formula	case	functional	remark	result
the reaction H2* + Cl* → HCl* + H* on Si-terminated C54-TiSi2(111)	-	RPBE//rev-vdW-DF2	not checked against measurements	reaction energy (each species adsorbed separately) 0.56 eV
isolated Cs⁰–Hf⁰ atom pair	state: lowest found, energy reference: free atoms	scalar-relativistic CCSD(T)	not checked against measurements; lacks spin-orbit coupling, which matters here	interaction energy (1.2 Å apart) 141.1 eV; interaction energy (1.3 Å apart) 97.31 eV; interaction energy (1.4 Å apart) 67.23 eV; interaction energy (1.5 Å apart) 46.65 eV; interaction energy (1.6 Å apart) 32.68 eV; interaction energy (1.8 Å apart) 16.00 eV
N at the coincidence interface of Cu(111) with N-terminated WC-type TaN(0001)	area per solute 0.66 nm², supercell with 4:3 surface cells, rotation angle 30°, in-plane strains in TaN of -0.6% and -0.6%	DFT (r2SCAN)	this method missed its lab check; an idealized interface, with no sites tried inside the TaN; the fracture surfaces are metastable	Rice-Wang change in the work of separation per solute atom (negative if embrittling) (solute on the Cu fracture surface) -0.62 eV; change in the work of separation per area (solute on the Cu fracture surface) -0.15 J/m²
Cl impurity in a Σ13 [001](510) symmetric tilt boundary of BCC Mo	sitting substitutionally on Mo positions, solute excess counted as 1.32 solute atoms per nm²	DFT (r2SCAN)	-	shortest Cl-Mo distance 2.33 Å; Bader charge of the Cl solute -0.80 e; expansion normal to the boundary, relative to the clean one 0.03 Å
surface-hydroxylated m-HfO₂(001) (7.6 OH_br/nm²)	C atom (in C9H24HfN3; bonded to 2 H, N and C; one of 3 alike) of the adsorbed product of the step O-H* + Hf(NEtMe)4 → O-Hf(NEtMe)3* + HNEtMe, adsorbate coverage of 0.95 per nm²	HSE06 ΔSCF on r2SCAN+rVV10 geometries	not checked against measurements; the product may have lower forms	core-level C 1s binding-energy shift (relative to C bonded to 2 H, N and C in gaseous Hf(NEtMe)4) -0.46 eV
F_O in amorphous In-Ga oxide (In:Ga = 1:1)	site: O, original bonds: O–Ga 1.90 Å, O–Ga 1.92 Å, O–In 2.24 Å	HISS	a learned potential made the glass; not checked against measurements; one site in one model; may include the glass's own relaxation	transition level below conduction band (+1/-1) -0.29 eV
intergranular diffusion of O in fcc Rh along the (321)[1̄11] symmetric tilt CSL boundary (Σ7)	-	DFT-PBEsol	the same calculation in r2SCAN missed its lab check	segregation energy from its most stable site in bulk Rh (negative if bound) -1.22 eV
amorphous InGaZnO4	O atom (bonded to 2 Ga and 1 Zn; 2.96 Å from the defect) at an O vacancy holding one H (charge +1; as H on metal; the missing O was bonded to 1 In, 2 Ga and 1 Zn; nearest metals Ga at 1.8 Å, Zn at 2.1 Å, In at 2.3 Å, Ga at 2.3 Å and Ga at 3.4 Å)	DFT (r2SCAN)	such values missed their lab check; a learned potential made the glass	quadrupole coupling C_Q of ¹⁷O 6.02 MHz; field-gradient asymmetry η 0.69
bare TiN(100)	reaction BuCHCH2 → C6H11* + H* (by C-H scission, on the surface's metal atoms; BuCHCH2 = 1-hexene), 1.16 nm² cell	r2SCAN+rVV10	this method missed its lab check on barriers	transition-state energy (relative to the separated reactants) 0.47 eV
OSG (SiCOH) with two methyl groups per three Si atoms (modeled as Si₂₇C₁₈O₄₅H₅₄)	one NH3 molecule, most stable location in one simulation box, center-to-nearest-atom distance in undisturbed glass: 3.16 Å, shortest contact: H···O 2.34 Å	rev-vdW-DF2 on r2SCAN+rVV10 geometries	not checked against measurements; the glass is a bond-switching model	solution energy (from the free gas, negative if bound) -0.41 eV
aqueous C6H6NO6³⁻	singlet; ligand, in any protonation state: nitrilotriacetate	ωB97M-V/SMD//B3LYP-D4 with no outer waters	-	HOMO energy -8.394 eV; LUMO energy (may be a diffuse state) 1.098 eV; continuum solvation energy -1629.6 kJ/mol; dipole moment (about the center of mass) 8.41 D
amorphous SiO₂ surface bearing 4.1 OH groups per nm²	reaction O-H* + (O)2Si(OEt)2* → (O)3Si(OEt)* + EtOH (later ligand exchange; following O-H* + Si(OEt)4 → O-Si(OEt)3* + EtOH and then O-H* + O-Si(OEt)3* → (O)2Si(OEt)2* + EtOH; the grafted Si is bonded to two O of the surface), slab model with a 1.45 nm² lateral cell	transition-state theory on ωB97M-V//r2SCAN+rVV10	r2SCAN+rVV10 missed its lab check on barriers; may be largely strain; one patch of a glass that a learned potential made	log10 of the rate constant of crossing the barrier in s⁻¹ (100 °C) -11.4; log10 of the rate constant of crossing the barrier in s⁻¹ (200 °C) -6.3; log10 of the rate constant of crossing the barrier in s⁻¹ (300 °C) -3.0; log10 of the rate constant of crossing the barrier in s⁻¹ (400 °C) -0.7
a regular Zn-O bond near the interface of amorphous Al2O3 on amorphous InGa3Zn2O8	0.5 Å into the amorphous InGa3Zn2O8 from interface 2, total charge 0, reaction: Zn-O + H2 → Zn-H + H-O	HISS + transition-state theory with a kT/h prefactor	one path at one site in one model; the H2 is bound to the site; not checked against measurements	log10 of the zero-point-corrected reverse rate per second (at 125 °C) 10.2; log10 of the zero-point-corrected reverse rate per second (at 400 °C) 11.5
the reaction AlBr2I* → AlBr2* + I* on Al/Sc-terminated Al3Sc(111)	-	optB88-vdW//rev-vdW-DF2	the same calculation in rev-vdW-DF2 missed its lab check; the saddle has no imaginary mode on a rigid slab	activation barrier from the adsorbed reactant 0.11 eV; energy of the transition state relative to the gas-phase reactant -2.18 eV
Ir growth on Ir(111) by thermal ALD, half-cycle A: Ir(CH₂CHCH₂)₃, half-cycle B: N₂H₄	doses: 10 Pa for 2 s then 100 Pa for 10 s, with 5 s purges	a mean-field microkinetic model on RPBE//rev-vdW-DF2 (worse than guessing on published processes)	this model missed its lab check; the precursor already loosens a ligand as it lands; the model has no sink for the precursor's carbon, so any that stays limits growth; no growth of Ir; that may be false, as this functional puts deposition too far uphill	net Ir growth per cycle (100 °C) 0.00 atoms/nm²; net Ir growth per cycle (200 °C) 0.00 atoms/nm²; net Ir growth per cycle (300 °C) 0.00 atoms/nm²; net Ir growth per cycle (400 °C) 0.00 atoms/nm²
gas-phase reaction TiCl3(NHEt) → TiHCl3 + HN=CHMe	-	PBE0-D3(BJ)	not checked against measurements; the saddle lies below the separated products	activation enthalpy at 298 K (one step) 187.1 kJ/mol; activation entropy at 298 K and 1 bar (one step) -14 J/(mol K)